Relaxed structures from a DFT study of the reaction O-Al(NMe2)2* + H2O → O-Al(NMe2)(OH)* + HNMe2 (co-reactant's ligand exchange; following O-H* + Al(NMe2)3 → O-Al(NMe2)2* + HNMe2; the grafted Al is bonded to one O and one OH of the surface) on hydroxylated α-Al2O3(0001), with 15.3 bridging OH per nm²

They can include metastable forms, forms that only their symmetry keeps from distorting, and reference structures, such as a clean host or a free molecule. Many lattices were held, and may come from another functional. Learned potentials proposed many of the starting structures, and made any amorphous part.

A slab (50 Al, 4 C, 34 H, 2 N and 85 O atoms), relaxed in r2SCAN+rVV10 with the first 35 atoms held:
175
Lattice="12.5758 0 0 -6.2879 10.891 0 0 0 25" pbc="T T F"
Al 0.001 0 6
Al 8.085 1.556 6
Al 3.594 3.112 6
Al -0.897 4.668 6
Al 7.187 6.224 6
Al 2.696 7.78 6
Al -1.796 9.335 6
O 11.002 0.59 6.137
O 1.299 1.069 6.137
O 3.871 1.453 6.137
O 6.511 2.146 6.137
O 9.383 2.625 6.137
O -0.621 3.009 6.137
O 2.019 3.702 6.137
O 4.892 4.181 6.137
O 7.464 4.565 6.137
O -2.472 5.258 6.137
O 0.401 5.737 6.137
O 2.972 6.121 6.137
O 5.612 6.814 6.137
O -4.091 7.293 6.137
O -1.519 7.677 6.137
O 1.121 8.369 6.137
O 3.994 8.848 6.137
O 6.565 9.233 6.137
O -3.37 9.925 6.137
O -0.498 10.404 6.137
O 2.074 10.789 6.137
Al 5.391 1.038 7.002
Al 0.899 2.594 7.002
Al 8.984 4.149 7.002
Al 4.492 5.705 7.002
Al 0.001 7.261 7.002
Al -4.491 8.817 7.002
Al 3.594 10.373 7.002
Al 2.695 0.517 7.279
Al 10.781 2.075 7.279
Al 6.29 3.631 7.278
Al 1.795 5.186 7.277
Al -2.694 6.743 7.279
Al 5.391 8.298 7.279
Al 0.899 9.855 7.276
O 4.277 0.068 8.276
O 6.789 0.561 8.278
O 9.6 0.932 8.277
O -0.215 1.623 8.277
O 2.296 2.119 8.278
O 5.111 2.492 8.28
O 7.869 3.178 8.282
O 10.379 3.668 8.28
O 0.614 4.044 8.281
O 3.381 4.733 8.275
O 5.889 5.223 8.284
O 8.699 5.596 8.283
O -1.118 6.291 8.277
O 1.398 6.78 8.275
O 4.209 7.154 8.278
O 6.971 7.843 8.28
O -3.095 8.337 8.277
O -0.287 8.714 8.272
O 2.484 9.404 8.274
O 4.993 9.893 8.277
O -4.773 10.264 8.274
Al 0.007 -0.001 9.148
Al 8.089 1.555 9.146
Al 3.596 3.113 9.138
Al 2.695 7.781 9.143
Al -0.907 4.666 9.161
Al 7.189 6.222 9.158
Al -1.8 9.337 9.151
Al 5.393 1.037 9.608
Al 0.902 2.593 9.611
Al 8.982 4.151 9.612
Al 4.495 5.705 9.607
Al -0.01 7.275 9.597
Al -4.492 8.811 9.611
Al 3.597 10.369 9.604
O 1.11 0.952 10.448
O 3.866 1.673 10.442
O 0.186 5.632 10.438
O 1.314 8.271 10.431
O 8.365 0.119 10.457
O 11.186 0.472 10.461
O 6.702 2.035 10.474
O 9.2 2.517 10.467
O -0.61 3.23 10.472
O 2.215 3.623 10.467
O 4.692 4.079 10.487
O 7.458 4.779 10.475
O -2.286 5.129 10.477
O 2.978 6.327 10.458
O 5.8 6.698 10.465
O 8.299 7.178 10.467
O -1.521 7.901 10.458
O 3.813 8.736 10.462
O 6.566 9.449 10.464
O -3.187 9.809 10.463
O -0.682 10.299 10.459
Al 1.733 5.222 11.314
Al 2.692 0.507 11.404
Al 10.789 2.071 11.377
Al 6.286 3.63 11.402
Al -2.688 6.726 11.386
Al 5.396 8.286 11.39
Al 0.9 9.846 11.376
Al 12.556 0.007 11.712
Al 8.078 1.557 11.706
Al 3.598 3.079 11.688
Al 7.163 6.234 11.732
Al 2.684 7.799 11.707
Al -1.818 9.35 11.717
Al -0.875 4.673 11.766
O 2.434 2 12.516
O 1.545 6.678 12.489
O 6.96 0.442 12.617
O 9.619 1.093 12.562
O -0.412 1.541 12.603
H 0.349 2.149 12.565
O 5.129 2.649 12.556
O 7.709 3.095 12.629
O -2.021 3.545 12.626
H 8.453 3.73 12.612
O 6.018 5.111 12.595
O 8.707 5.752 12.57
O -1.318 6.215 12.615
H -0.563 6.833 12.621
O 4.214 7.306 12.573
O 6.766 7.759 12.63
O -2.943 8.213 12.601
O -0.272 8.881 12.563
O 2.278 9.318 12.617
O 5.145 9.768 12.61
H 3.034 9.931 12.637
O -4.774 10.435 12.576
O -2.226 10.86 12.617
H 4.788 0.612 12.675
O 0.658 4.282 12.655
H 7.525 8.37 12.653
O 3.18 4.566 12.796
H 3.9 5.235 12.839
H 7.387 0.121 13.416
H -1.604 3.248 13.441
H -2.548 7.931 13.431
H 5.561 9.481 13.428
H 9.791 1.358 13.465
H 2.399 2.001 13.516
H 5.264 2.824 13.495
H 6.24 4.906 13.511
H 8.858 6.011 13.48
H 1.623 6.53 13.477
H 4.33 7.617 13.473
H -0.124 9.167 13.465
H -4.578 10.73 13.468
Al 1.775 4.314 13.984
H 7.12 3.217 14.168
H 0.03 2.087 14.932
O 6.512 3.51 14.903
N 2.018 2.775 14.992
N 1.726 5.846 15.008
H -0.368 5.969 15.053
H 3.817 5.965 15.227
H 4.019 3.283 15.445
C 0.862 2.174 15.638
C 0.499 6.299 15.636
H 6.886 3.21 15.734
C 2.9 6.342 15.696
H 0.46 7.402 15.682
H 2.942 7.446 15.672
C 3.143 2.823 15.915
H 1.093 1.157 15.993
H 3.437 1.811 16.231
H 0.523 2.745 16.521
H 0.386 5.934 16.671
H 2.915 3.398 16.83
H 2.933 6.045 16.758

A slab (50 Al, 4 C, 34 H, 2 N and 85 O atoms), relaxed in r2SCAN+rVV10 with the first 35 atoms held:
175
Lattice="12.5758 0 0 -6.2879 10.891 0 0 0 25" pbc="T T F"
Al 0.001 0 6
Al 8.085 1.556 6
Al 3.594 3.112 6
Al -0.897 4.668 6
Al 7.187 6.224 6
Al 2.696 7.78 6
Al -1.796 9.335 6
O 11.002 0.59 6.137
O 1.299 1.069 6.137
O 3.871 1.453 6.137
O 6.511 2.146 6.137
O 9.383 2.625 6.137
O -0.621 3.009 6.137
O 2.019 3.702 6.137
O 4.892 4.181 6.137
O 7.464 4.565 6.137
O -2.472 5.258 6.137
O 0.401 5.737 6.137
O 2.972 6.121 6.137
O 5.612 6.814 6.137
O -4.091 7.293 6.137
O -1.519 7.677 6.137
O 1.121 8.369 6.137
O 3.994 8.848 6.137
O 6.565 9.233 6.137
O -3.37 9.925 6.137
O -0.498 10.404 6.137
O 2.074 10.789 6.137
Al 5.391 1.038 7.002
Al 0.899 2.594 7.002
Al 8.984 4.149 7.002
Al 4.492 5.705 7.002
Al 0.001 7.261 7.002
Al -4.491 8.817 7.002
Al 3.594 10.373 7.002
Al 2.695 0.519 7.279
Al 10.781 2.075 7.277
Al 6.29 3.633 7.276
Al 1.795 5.187 7.275
Al -2.693 6.744 7.28
Al 5.391 8.298 7.281
Al 0.899 9.852 7.279
O 4.276 0.068 8.28
O 6.789 0.557 8.275
O 9.6 0.927 8.274
O -0.212 1.619 8.279
O 2.296 2.111 8.266
O 5.11 2.486 8.273
O 7.87 3.178 8.277
O 10.378 3.67 8.274
O 0.61 4.045 8.269
O 3.385 4.739 8.264
O 5.897 5.231 8.273
O 8.701 5.602 8.279
O -1.119 6.293 8.281
O 1.395 6.781 8.278
O 4.209 7.155 8.281
O 6.973 7.852 8.281
O -3.094 8.346 8.285
O -0.286 8.713 8.283
O 2.481 9.395 8.284
O 4.994 9.887 8.28
O -4.774 10.271 8.285
Al 8.09 1.551 9.138
Al 3.589 3.115 9.118
Al 7.192 6.233 9.149
Al 0.003 0.001 9.153
Al -0.903 4.664 9.157
Al 2.693 7.769 9.161
Al -1.802 9.345 9.159
Al 5.39 1.037 9.606
Al 0.904 2.597 9.604
Al 8.989 4.151 9.602
Al 4.495 5.706 9.601
Al -0.016 7.268 9.605
Al -4.479 8.836 9.623
Al 3.594 10.353 9.605
O 3.874 1.679 10.449
O -0.629 3.223 10.441
O 2.225 3.616 10.404
O 4.735 4.073 10.436
O 0.194 5.63 10.449
O 8.363 0.105 10.457
O 11.19 0.457 10.452
O 1.114 0.981 10.492
O 6.712 2.027 10.461
O 9.197 2.509 10.45
O 7.471 4.783 10.462
O -2.285 5.137 10.468
O 2.972 6.33 10.462
O 5.802 6.699 10.461
O 8.297 7.19 10.474
O -1.533 7.914 10.471
O 1.303 8.242 10.471
O 3.806 8.728 10.478
O 6.573 9.448 10.482
O -3.201 9.844 10.505
O -0.678 10.302 10.461
Al 10.775 2.062 11.346
Al 1.755 5.176 11.334
Al 6.316 3.627 11.38
Al -2.687 6.735 11.377
Al 5.39 8.281 11.392
Al 0.899 9.834 11.385
Al 2.684 0.645 11.52
Al 3.667 3.104 11.641
Al 8.076 1.541 11.697
Al 7.158 6.211 11.718
Al 2.665 7.761 11.745
Al -1.826 9.397 11.713
Al 6.282 10.887 11.716
Al -0.878 4.674 11.754
H 0.263 2.207 12.445
O 9.618 1.075 12.545
O 5.184 2.648 12.526
O 4.076 0.015 12.634
O 6.964 0.432 12.619
O -0.44 1.547 12.573
O 2.518 2.191 12.647
O 7.738 3.086 12.615
O -2.049 3.548 12.596
H 8.51 3.686 12.595
O 0.638 4.194 12.589
O 3.173 4.589 12.586
O 6.034 5.09 12.579
O 8.715 5.779 12.555
O -1.333 6.224 12.615
O 1.549 6.617 12.585
O 4.221 7.293 12.577
O 6.759 7.723 12.647
H 7.604 8.194 12.646
O -2.998 8.285 12.628
O -0.297 8.886 12.568
O 2.268 9.297 12.632
O 5.165 9.76 12.62
H 3.027 9.907 12.643
H 4.807 0.653 12.698
H -0.563 6.82 12.655
O -4.779 10.628 12.708
H 3.833 5.289 12.756
H -4.333 9.808 12.948
H 7.394 0.114 13.418
H 9.798 1.346 13.445
H -1.639 3.269 13.42
H -2.597 7.98 13.45
H 5.572 9.473 13.443
H 5.294 2.838 13.465
H 6.242 4.885 13.497
H 8.891 5.944 13.482
H 1.733 6.242 13.466
H 4.359 7.548 13.491
H -0.133 9.157 13.472
Al 1.859 3.536 13.663
H 7.138 3.189 14.149
H 1.076 1.234 14.16
N 1.198 1.964 14.87
O 6.52 3.472 14.881
H 3.207 1.385 14.986
N 2.107 4.773 15.038
H 4.208 4.861 14.958
H -0.861 2.316 15.1
H 0.053 4.944 15.432
C 3.375 5.161 15.601
C 2.376 1.574 15.669
C -0.007 2.007 15.705
H 6.869 3.145 15.712
H 3.443 6.257 15.751
C 1.019 5.179 15.893
H -0.225 1.02 16.133
H 1.032 6.272 16.068
H 2.176 0.662 16.244
H 2.63 2.384 16.356
H 0.131 2.719 16.518
H 3.566 4.711 16.597
H 1.044 4.715 16.901

A slab (50 Al, 4 C, 34 H, 2 N and 85 O atoms), relaxed in r2SCAN+rVV10 with the first 35 atoms held:
175
Lattice="12.5758 0 0 -6.2879 10.891 0 0 0 25" pbc="T T F"
Al 0.001 0 6
Al 8.085 1.556 6
Al 3.594 3.112 6
Al -0.897 4.668 6
Al 7.187 6.224 6
Al 2.696 7.78 6
Al -1.796 9.335 6
O 11.002 0.59 6.137
O 1.299 1.069 6.137
O 3.871 1.453 6.137
O 6.511 2.146 6.137
O 9.383 2.625 6.137
O -0.621 3.009 6.137
O 2.019 3.702 6.137
O 4.892 4.181 6.137
O 7.464 4.565 6.137
O -2.472 5.258 6.137
O 0.401 5.737 6.137
O 2.972 6.121 6.137
O 5.612 6.814 6.137
O -4.091 7.293 6.137
O -1.519 7.677 6.137
O 1.121 8.369 6.137
O 3.994 8.848 6.137
O 6.565 9.233 6.137
O -3.37 9.925 6.137
O -0.498 10.404 6.137
O 2.074 10.789 6.137
Al 5.391 1.038 7.002
Al 0.899 2.594 7.002
Al 8.984 4.149 7.002
Al 4.492 5.705 7.002
Al 0.001 7.261 7.002
Al -4.491 8.817 7.002
Al 3.594 10.373 7.002
Al 2.695 0.52 7.28
Al 10.78 2.075 7.277
Al 6.29 3.632 7.278
Al 1.796 5.187 7.277
Al -2.693 6.742 7.28
Al 5.391 8.297 7.279
Al 0.899 9.854 7.278
O 4.274 0.07 8.281
O 6.788 0.556 8.271
O 9.6 0.928 8.273
O -0.212 1.62 8.281
O 2.296 2.114 8.272
O 5.105 2.485 8.278
O 7.87 3.179 8.273
O 10.382 3.671 8.274
O 0.613 4.045 8.274
O 3.381 4.737 8.27
O 5.894 5.229 8.274
O 8.703 5.603 8.278
O -1.116 6.293 8.283
O 1.396 6.781 8.276
O 4.21 7.155 8.278
O 6.974 7.85 8.281
O -3.094 8.344 8.283
O -0.287 8.712 8.28
O 2.482 9.397 8.28
O 4.995 9.889 8.276
O -4.774 10.272 8.284
Al 0.001 0 9.148
Al 8.086 1.552 9.139
Al 3.589 3.118 9.136
Al 7.191 6.229 9.148
Al -0.9 4.665 9.163
Al 2.696 7.771 9.152
Al -1.801 9.344 9.151
Al 5.385 1.041 9.606
Al 0.906 2.598 9.603
Al 8.989 4.152 9.602
Al 4.493 5.703 9.607
Al -0.008 7.266 9.605
Al -4.479 8.83 9.617
Al 3.593 10.36 9.603
O 6.711 2.026 10.445
O 9.199 2.511 10.443
O 2.217 3.602 10.437
O 4.725 4.069 10.444
O 8.366 0.112 10.458
O 11.191 0.458 10.45
O 1.121 0.985 10.497
O 3.857 1.676 10.465
O -0.619 3.226 10.453
O 7.471 4.788 10.454
O -2.279 5.135 10.468
O 0.203 5.631 10.458
O 2.972 6.339 10.457
O 5.801 6.697 10.464
O 8.299 7.189 10.472
O -1.531 7.907 10.469
O 1.308 8.256 10.456
O 3.812 8.735 10.471
O 6.573 9.447 10.473
O -3.197 9.834 10.496
O -0.679 10.301 10.456
Al 10.765 2.064 11.341
Al 6.321 3.626 11.387
Al 1.769 5.187 11.356
Al -2.688 6.724 11.372
Al 5.394 8.282 11.392
Al 0.904 9.843 11.376
Al 2.689 0.62 11.508
Al 8.065 1.565 11.702
Al 3.65 3.107 11.677
Al 7.159 6.21 11.717
Al 2.679 7.789 11.725
Al -1.821 9.373 11.699
Al 6.293 10.875 11.706
Al -0.862 4.675 11.766
H 0.288 2.188 12.383
O -0.428 1.547 12.543
O 5.186 2.669 12.497
O 4.104 0.007 12.612
O 6.946 0.436 12.609
H 4.873 0.604 12.578
O 9.608 1.092 12.556
O 7.702 3.094 12.605
O -2.043 3.549 12.59
H 8.469 3.693 12.619
O 0.657 4.234 12.632
O 3.161 4.619 12.579
O 6.032 5.098 12.589
O 8.716 5.781 12.554
O -1.333 6.227 12.618
O 1.536 6.666 12.555
H -0.57 6.832 12.641
O 4.22 7.312 12.571
O 6.76 7.724 12.643
H 7.605 8.194 12.644
O -2.995 8.284 12.629
O -0.29 8.879 12.556
O 2.269 9.313 12.625
O 5.173 9.768 12.62
H 3.02 9.932 12.651
O -4.759 10.606 12.675
O 2.543 2.175 12.763
H 3.866 5.265 12.769
H -4.328 9.777 12.914
H 7.376 0.139 13.416
H 5.326 2.541 13.442
H -1.683 3.27 13.436
H 6.334 4.79 13.448
H 5.574 9.486 13.448
H 9.727 1.416 13.45
H 8.9 5.946 13.478
H 1.709 6.388 13.459
H 4.363 7.555 13.488
H -2.598 7.978 13.452
H -0.099 9.115 13.464
Al 1.836 3.525 13.738
H 0.141 1.732 14.201
H 3.83 1.514 14.27
H 4.942 0.688 14.853
O 4.534 1.555 14.949
N 0.664 2.28 14.896
H 1.99 0.668 15.033
H 4.153 5.687 15.094
H -0.833 3.752 15.168
H 4.375 3.92 15.178
N 2.362 4.528 15.212
H 0.549 5.61 15.315
H 2.003 6.619 15.428
C 3.751 4.744 15.533
C 1.453 1.335 15.706
C -0.309 2.983 15.744
C 1.572 5.629 15.707
H -1.039 2.284 16.171
H 2.165 1.891 16.318
H 0.798 0.741 16.355
H 0.221 3.483 16.555
H 3.913 4.822 16.621
H 1.506 5.652 16.812

A slab (50 Al, 4 C, 34 H, 2 N and 85 O atoms), relaxed in r2SCAN+rVV10 with the first 35 atoms held:
175
Lattice="12.5758 0 0 -6.2879 10.891 0 0 0 25" pbc="T T F"
Al 0.001 0 6
Al 8.085 1.556 6
Al 3.594 3.112 6
Al -0.897 4.668 6
Al 7.187 6.224 6
Al 2.696 7.78 6
Al -1.796 9.335 6
O 11.002 0.59 6.137
O 1.299 1.069 6.137
O 3.871 1.453 6.137
O 6.511 2.146 6.137
O 9.383 2.625 6.137
O -0.621 3.009 6.137
O 2.019 3.702 6.137
O 4.892 4.181 6.137
O 7.464 4.565 6.137
O -2.472 5.258 6.137
O 0.401 5.737 6.137
O 2.972 6.121 6.137
O 5.612 6.814 6.137
O -4.091 7.293 6.137
O -1.519 7.677 6.137
O 1.121 8.369 6.137
O 3.994 8.848 6.137
O 6.565 9.233 6.137
O -3.37 9.925 6.137
O -0.498 10.404 6.137
O 2.074 10.789 6.137
Al 5.391 1.038 7.002
Al 0.899 2.594 7.002
Al 8.984 4.149 7.002
Al 4.492 5.705 7.002
Al 0.001 7.261 7.002
Al -4.491 8.817 7.002
Al 3.594 10.373 7.002
Al 2.695 0.519 7.279
Al 10.78 2.075 7.277
Al 6.291 3.632 7.276
Al 1.795 5.188 7.276
Al -2.693 6.743 7.28
Al 5.391 8.298 7.281
Al 0.899 9.853 7.28
O 4.275 0.069 8.282
O 6.788 0.556 8.273
O 9.601 0.927 8.275
O -0.212 1.619 8.278
O 2.297 2.113 8.269
O 5.107 2.486 8.274
O 7.87 3.178 8.275
O 10.379 3.67 8.273
O 0.612 4.044 8.272
O 3.383 4.738 8.264
O 5.895 5.23 8.273
O 8.702 5.603 8.278
O -1.118 6.293 8.28
O 1.396 6.781 8.277
O 4.21 7.155 8.281
O 6.973 7.85 8.281
O -3.094 8.345 8.285
O -0.287 8.713 8.281
O 2.482 9.396 8.282
O 4.994 9.889 8.278
O -4.773 10.27 8.284
Al 0.002 0.001 9.149
Al 8.088 1.55 9.141
Al 3.591 3.118 9.121
Al 7.192 6.231 9.146
Al -0.903 4.666 9.161
Al 2.694 7.771 9.161
Al -1.801 9.343 9.158
Al 5.387 1.035 9.605
Al 0.904 2.599 9.601
Al 8.99 4.15 9.602
Al 4.493 5.707 9.602
Al -0.011 7.267 9.607
Al -4.478 8.834 9.62
Al 3.593 10.355 9.608
O 6.708 2.024 10.449
O 9.197 2.511 10.447
O -0.626 3.222 10.444
O 2.226 3.614 10.419
O 4.726 4.077 10.443
O 0.197 5.628 10.449
O 8.366 0.11 10.46
O 11.19 0.459 10.457
O 1.117 0.981 10.485
O 3.867 1.679 10.458
O 7.471 4.787 10.455
O -2.282 5.133 10.468
O 2.975 6.329 10.46
O 5.801 6.695 10.468
O 8.298 7.189 10.472
O -1.533 7.911 10.47
O 1.306 8.248 10.464
O 3.808 8.73 10.477
O 6.571 9.445 10.475
O -3.197 9.84 10.503
O -0.679 10.301 10.463
Al 10.769 2.066 11.344
Al 1.755 5.185 11.348
Al 6.318 3.619 11.369
Al -2.684 6.726 11.37
Al 5.389 8.282 11.393
Al 0.905 9.836 11.386
Al 2.682 0.635 11.516
Al 3.638 3.107 11.646
Al 8.067 1.557 11.708
Al 7.157 6.209 11.713
Al 2.667 7.763 11.745
Al -1.822 9.392 11.713
Al 6.292 10.879 11.707
Al -0.857 4.669 11.762
H 0.307 2.211 12.365
O -0.404 1.563 12.547
O 5.176 2.643 12.504
O 4.086 0.019 12.64
O 6.952 0.43 12.606
O 9.616 1.094 12.56
O 7.697 3.09 12.609
O -2.04 3.549 12.595
H 8.466 3.687 12.616
O 0.666 4.193 12.598
O 3.182 4.593 12.62
O 6.045 5.081 12.608
O 8.714 5.779 12.555
O -1.33 6.223 12.612
O 1.554 6.625 12.572
H -0.561 6.824 12.646
O 4.225 7.298 12.575
O 6.758 7.719 12.648
O -2.996 8.283 12.628
O -0.294 8.879 12.563
O 2.269 9.3 12.632
O 5.174 9.768 12.625
H 4.846 0.627 12.663
O 2.496 2.18 12.691
H 7.606 8.183 12.651
H 3.024 9.914 12.656
O -4.764 10.596 12.676
H 3.86 5.279 12.782
H -4.326 9.76 12.872
H 7.351 0.138 13.431
H 5.285 2.88 13.427
H -1.662 3.264 13.431
H 6.45 4.777 13.426
H 5.591 9.478 13.442
H 9.733 1.415 13.455
H 8.901 5.969 13.474
H 1.741 6.229 13.461
H 4.357 7.545 13.492
H -2.597 7.986 13.453
H -0.109 9.115 13.473
Al 1.898 3.657 13.786
H 0.242 1.841 14.115
H 3.449 2.119 14.079
O 3.628 2.831 14.774
H -0.177 5.618 14.833
H 2.092 0.645 14.886
N 0.751 2.266 14.909
N 1.867 5.159 14.963
H 3.956 5.235 15.217
H -0.812 3.633 15.282
H 0.827 6.936 15.432
C 0.691 5.837 15.461
C 1.412 1.136 15.582
H 3.492 2.453 15.647
C 3.039 5.62 15.672
H 3.102 6.725 15.664
C -0.264 2.845 15.8
H 0.669 0.398 15.913
H -0.968 2.077 16.147
H 1.938 1.485 16.478
H 0.44 5.593 16.512
H 0.219 3.301 16.666
H 3.057 5.329 16.742

A slab (50 Al, 4 C, 34 H, 2 N and 85 O atoms), relaxed in r2SCAN+rVV10 with the first 35 atoms held:
175
Lattice="12.5758 0 0 -6.2879 10.891 0 0 0 25" pbc="T T F"
Al 0.001 0 6
Al 8.085 1.556 6
Al 3.594 3.112 6
Al -0.897 4.668 6
Al 7.187 6.224 6
Al 2.696 7.78 6
Al -1.796 9.335 6
O 11.002 0.59 6.137
O 1.299 1.069 6.137
O 3.871 1.453 6.137
O 6.511 2.146 6.137
O 9.383 2.625 6.137
O -0.621 3.009 6.137
O 2.019 3.702 6.137
O 4.892 4.181 6.137
O 7.464 4.565 6.137
O -2.472 5.258 6.137
O 0.401 5.737 6.137
O 2.972 6.121 6.137
O 5.612 6.814 6.137
O -4.091 7.293 6.137
O -1.519 7.677 6.137
O 1.121 8.369 6.137
O 3.994 8.848 6.137
O 6.565 9.233 6.137
O -3.37 9.925 6.137
O -0.498 10.404 6.137
O 2.074 10.789 6.137
Al 5.391 1.038 7.002
Al 0.899 2.594 7.002
Al 8.984 4.149 7.002
Al 4.492 5.705 7.002
Al 0.001 7.261 7.002
Al -4.491 8.817 7.002
Al 3.594 10.373 7.002
Al 2.695 0.518 7.277
Al 10.781 2.076 7.28
Al 6.291 3.631 7.277
Al 1.794 5.188 7.278
Al -2.693 6.741 7.28
Al 5.39 8.298 7.279
Al 0.9 9.854 7.278
O 4.275 0.067 8.277
O 6.789 0.56 8.276
O 9.602 0.931 8.277
O -0.214 1.622 8.28
O 2.295 2.115 8.269
O 5.109 2.488 8.273
O 7.869 3.178 8.28
O 10.381 3.669 8.279
O 0.611 4.045 8.279
O 3.379 4.736 8.269
O 5.89 5.226 8.276
O 8.7 5.599 8.281
O -1.117 6.293 8.282
O 1.396 6.782 8.274
O 4.211 7.156 8.276
O 6.972 7.845 8.281
O -3.095 8.339 8.28
O -0.287 8.712 8.274
O 2.484 9.402 8.277
O 4.995 9.893 8.278
O -4.774 10.267 8.28
Al 8.09 1.554 9.149
Al 3.593 3.115 9.122
Al -1.796 9.337 9.147
Al 0.002 0 9.152
Al -0.907 4.669 9.172
Al 7.187 6.22 9.151
Al 2.695 7.777 9.152
Al 5.394 1.038 9.602
Al 0.899 2.603 9.6
Al 8.985 4.15 9.612
Al 4.49 5.709 9.604
Al -0.004 7.269 9.607
Al -4.49 8.814 9.607
Al 3.596 10.367 9.609
O 3.864 1.68 10.436
O 2.212 3.604 10.449
O 2.974 6.34 10.448
O 1.311 8.271 10.441
O 8.366 0.122 10.458
O 11.195 0.466 10.468
O 1.115 0.971 10.465
O 6.693 2.031 10.469
O 9.199 2.514 10.458
O -0.61 3.229 10.47
O 4.711 4.078 10.456
O 7.459 4.779 10.467
O -2.28 5.131 10.471
O 0.199 5.63 10.453
O 5.8 6.695 10.466
O 8.298 7.182 10.472
O -1.528 7.907 10.467
O 3.815 8.74 10.468
O 6.572 9.444 10.47
O -3.192 9.82 10.473
O -0.681 10.297 10.452
Al 2.696 0.548 11.388
Al 10.781 2.072 11.365
Al 6.29 3.612 11.415
Al 1.757 5.217 11.366
Al -2.684 6.718 11.37
Al 5.393 8.285 11.393
Al 0.907 9.849 11.381
Al 3.606 3.124 11.647
Al 8.069 1.57 11.715
Al 7.154 6.203 11.717
Al 2.675 7.796 11.725
Al -1.807 9.376 11.707
Al -6.28 10.884 11.723
Al -0.832 4.671 11.788
H 0.349 2.187 12.436
O 1.533 6.692 12.527
O 4.079 0.018 12.593
O 6.94 0.442 12.592
H 4.835 0.632 12.64
O 9.619 1.101 12.564
O -0.389 1.563 12.58
O 2.453 2.08 12.608
O 5.097 2.668 12.562
O 7.681 3.092 12.623
O -2.033 3.557 12.599
H 8.433 3.71 12.624
O 3.141 4.636 12.618
O 6.023 5.092 12.611
O 8.711 5.776 12.561
O -1.327 6.231 12.612
H -0.559 6.835 12.628
O 4.222 7.312 12.565
O 6.76 7.718 12.643
H 7.602 8.192 12.638
O -2.988 8.279 12.619
O -0.284 8.886 12.558
O 2.275 9.324 12.62
O 5.177 9.767 12.622
H 3.022 9.947 12.647
O -4.74 10.581 12.637
O 0.699 4.259 12.667
H 3.877 5.264 12.762
H -4.311 9.76 12.9
H 7.295 0.167 13.441
H 2.883 1.748 13.411
H -2.592 7.985 13.447
H 5.578 9.477 13.447
H 9.739 1.385 13.471
H 5.015 2.912 13.495
H -1.712 3.278 13.459
H 6.368 4.793 13.457
H 8.889 5.974 13.48
H 1.704 6.391 13.465
H 4.345 7.549 13.486
H -0.091 9.094 13.473
Al 1.893 4.035 14.029
H 0.149 2.203 14.213
O 3.347 3.239 14.78
H -0.255 6.134 14.825
N 0.578 2.702 15.004
N 1.782 5.647 15.009
H -0.952 4.153 15.083
H 1.873 1.065 15.285
H 3.859 5.636 15.336
H 0.781 7.487 15.288
C 0.618 6.4 15.426
H 3.087 7.234 15.521
H 3.388 3.237 15.737
C -0.506 3.389 15.723
C 2.959 6.147 15.691
C 1.162 1.655 15.861
H -1.278 2.681 16.052
H 0.377 0.996 16.251
H 0.369 6.26 16.494
H -0.098 3.894 16.601
H 1.678 2.114 16.707
H 2.912 6.016 16.788
